{"formula": "ordered Ga₀.₅Al₀.₅Se₀.₅S₀.₅", "sg": "P3m1, #156", "case": "(0001) plane strained biaxially by +2.4%, remaining dimensions unchanged", "xc": "r²SCAN+D3(BJ)", "energy difference ΔE with respect to the unstrained lattice [meV/atom]": 10.94, "direction-averaged in-plane stress σ_ip (positive for tension) [GPa]": 3.078}
{"formula": "ordered Sc₀.₅In₀.₅N", "sg": "P4/mmm, #123", "xc": "DFT (r2SCAN)", "G_Hill [GPa]": 126.6, "Young's modulus (Voigt–Reuss–Hill average) [GPa]": 313.2, "C11 [GPa]": 395.2, "C12 [GPa]": 76.37, "C13 [GPa]": 131.8}
{"formula": "Mn₂IrNi", "sg": "C2/m, #12", "xc": "DFT-PBE", "total magnetic moment per atom [μB/atom]": 0.0}
{"formula": "HfZrAl6", "sg": "I4mm", "xc": "DFT-PBEsol", "DOS within ~0.2 eV of E_F [states/eV per atom]": 0.282}